{"compound": "SrPb2SnO", "space_group": "P4/mmm", "system": "constrained to the Ba2SrSnO lattice", "method": "DFT-r2SCAN", "minimum optical phonon frequency ω_min at the Γ point (imaginary modes negative) [cm-1]": -169.3}
{"compound": "AgCuScAlS4", "space_group": "I-4", "method": "B1WC", "theoretical electronic band gap [eV]": 2.7}
{"compound": "ordered In0.75Ga0.25Se", "space_group": "R3m", "system": "under biaxial strain of +1.5% in the (0001) plane", "method": "evGW0@r2SCAN", "theoretical lowest direct bandgap [eV]": 0.969}
{"compound": "SnSe2O6", "space_group": "P2_1/c", "system": "+2.4% (100) biaxial strain, out-of-plane dimension fixed", "method": "DFT-r2SCAN", "E_strain [meV/atom]": 5.597, "average in-plane normal stress (+ tensile, − compressive) [GPa]": 2.369}